| crystal | symmetry | method | result |
|---|---|---|---|
| MoTeS4 | P2/m | r2SCAN+rVV10 | shortest Te–X distance (X in the first shell) 2.579 Å; d_max from Te to its first coordination shell 2.617 Å |
| Te4Sb3AsCl4 | Cm | rVV10 | shortest Te–X distance (X in the first shell) 2.761 Å; d_max from Te to its first coordination shell 3.053 Å |
| GaAlTe3 | Cc | HSE06 hybrid DFT | shortest Te–X distance (X in the first shell) 2.552 Å; d_max from Te to its first coordination shell 2.686 Å |
| TiZrTe4 | P2/m | r2SCAN+D3(BJ) | shortest Te–X distance (X in the first shell) 2.786 Å; d_max from Te to its first coordination shell 2.880 Å |
| W2NbS4Te2 | Cm | r2SCAN+D3(BJ) | shortest Te–X distance (X in the first shell) 2.705 Å; d_max from Te to its first coordination shell 2.726 Å |
| Pb6S3SeTe2 | C2/m | HSE06 hybrid DFT | shortest Te–X distance (X in the first shell) 3.192 Å; d_max from Te to its first coordination shell 3.227 Å |
| Ge5SSeTe3 | Cm | HSE06 hybrid DFT | shortest Te–X distance (X in the first shell) 2.793 Å; d_max from Te to its first coordination shell 3.297 Å |
| La3Y3Bi3Te2Se | Cm | r2SCAN meta-GGA | shortest Te–X distance (X in the first shell) 3.136 Å; d_max from Te to its first coordination shell 3.265 Å |
| Pb5SrTe6 | C2/m | r2SCAN meta-GGA | shortest Te–X distance (X in the first shell) 3.255 Å; d_max from Te to its first coordination shell 3.321 Å |
| SnCd2Cs2Te4 | C2/m | r2SCAN meta-GGA | shortest Te–X distance (X in the first shell) 2.769 Å; d_max from Te to its first coordination shell 3.331 Å |
| InSiTe2S | C2 | r2SCAN+D3(BJ) | shortest Te–X distance (X in the first shell) 2.512 Å; d_max from Te to its first coordination shell 2.513 Å |
| AsTe2 | C2/m | r2SCAN meta-GGA | shortest Te–X distance (X in the first shell) 2.612 Å; d_max from Te to its first coordination shell 3.251 Å |
| Ge2STe | Cm | DFT (PBEsol) | shortest Te–X distance (X in the first shell) 2.797 Å |
| RuAsTe | P2_1/c | HSE06 hybrid DFT | shortest Te–X distance (X in the first shell) 2.648 Å; d_max from Te to its first coordination shell 2.678 Å |
| Hg2Cd2SeS2Te | Pm | r2SCAN meta-GGA | shortest Te–X distance (X in the first shell) 2.788 Å; d_max from Te to its first coordination shell 2.840 Å |
| Ca2Cs4Te3S | Cm | r2SCAN meta-GGA | shortest Te–X distance (X in the first shell) 3.046 Å; d_max from Te to its first coordination shell 3.079 Å |